DFT results

Task: estimate the a dielectric-dependent hybrid + spin-orbit coupling result for the interface of BiInO3 with LaSc0.5Lu0.5O3, (001) orientation, at the in-plane lattice constant of BiInO3 (remark: this method failed a lab check: barrier for electrons).
Answer: conduction band offset E_c(LaSc0.5Lu0.5O3) − E_c(BiInO3) 2.281 eV

Q: What does r2SCAN give for C_Si at the C49-TiSi2(021)/Si(110) interface (1.19×10¹⁴ per cm²) (remark: the contact is strongly strained; an idealized interface; this method failed its lab check)?
A: The relative energy of a dopant substituting for Si in bulk C49-TiSi2 (main interface site = 0) is 1.51 eV.

Task: estimate the r2SCAN+rVV10 result for FeNi3 (110) [Pm-3m]/Ag2O (110) [Pn-3m].
Answer: shortest distance across the interface 1.79 Å and interface dipole potential step ΔV -0.12 eV

Q: What does HSE06 give for La in place of Si at the interface of SiO2 on Si(001), graded model (1.69×10¹⁴ per cm²) (remark: a nearly equal site gives another shift; energies inside the insulator are largely the cost of charging the slab; a lone dopant may differ; an idealized interface; this method failed its lab check)?
A: The energy difference ΔE for Si-site substitution in bulk-like Si, measured from the main interface site is 1.64 eV, the energy on the substitutional site in the first atomic layer of Si relative to the main interface site is 0.02 eV and the ΔE_site (Si-substitutional, at interface, main interface site = 0) is 0.00 eV.

Q: What does r2SCAN+rVV10 give for Pna21 CdP2(100) on Cmcm Ta3N5(110)?
A: The work of separation is 1.00 J/m², the shortest distance across the interface is 2.33 Å and the interface dipole potential step ΔV is -0.08 eV.

Q: What does r2SCAN give for Ni2Si on AlN(0001)?
A: The γ_int is 2.52 J/m².

Q: What does r2SCAN give for Ti5Si3 on AlGaSb2 (110)?
A: The γ_int is 1.13 J/m².

Task: estimate the r2SCAN+rVV10 result for LaLuO3 (100) [Pnma]/Ta (110) [Im-3m] (remark: this method missed its lab check).
Answer: out-of-plane static permittivity of the film's bulk crystal 25.0 and bulk ε_∞,zz of the film material (z along the film normal) 4.44

Task: estimate the r2SCAN+rVV10 with HSE06 band edges result for a WSeTe/MoTe2 van der Waals heterostructure (remark: this method failed a lab check: barrier for holes).
Answer: valence band offset E_v(MoTe2) − E_v(WSeTe) -0.371 eV

Task: estimate the HSE06 with r2SCAN's spin-orbit shift result for a CdPSe3/PtSe2 van der Waals heterostructure.
Answer: computed bandgap of PtSe2 1.741 eV and computed bandgap of CdPSe3 2.368 eV

Task: estimate the r2SCAN+rVV10 with HSE06 band edges result for a Cr (111) [Im-3m] contact on Ba4As2O (001) [I4/mmm] (remark: this method failed a lab check: a barrier's change between two metals on one substrate).
Answer: n-type Schottky barrier -0.03 eV and p-type Schottky barrier 1.16 eV

Task: estimate the r2SCAN+rVV10 result for the Pt (001)–Pb-terminated PbTiO3 (100) interface.
Answer: equilibrium interface separation d_eq 2.21 Å

Q: What does r2SCAN+rVV10 give for Pnma NiGe(101) on P-3m1 NiTe2(0001)?
A: The work of separation is 1.53 J/m², the shortest distance across the interface is 2.51 Å and the ΔΦ (NiGe relative to NiTe2) is 0.04 eV.

Task: estimate the r2SCAN with HSE06 band edges result for VIr on β-Ga2O3 (001) (remark: this method failed its lab check).
Answer: n-type Schottky barrier -0.05 eV and p-type Schottky barrier 4.24 eV

Task: estimate the r2SCAN+rVV10 with HSE06 band edges result for an Ir (111) [Fm-3m] contact on Sr3V2O8 (0001) [R-3m] (remark: this method failed a lab check: a barrier's change between two metals on one substrate).
Answer: n-type Schottky barrier 1.66 eV and p-type Schottky barrier 3.58 eV

Task: estimate the r2SCAN+rVV10 result for InTe (111) [Fm-3m]/Co2MnSn (111) [Fm-3m].
Answer: work of separation 3.01 J/m², shortest distance across the interface 2.54 Å and ΔΦ (InTe relative to Co2MnSn) 0.84 eV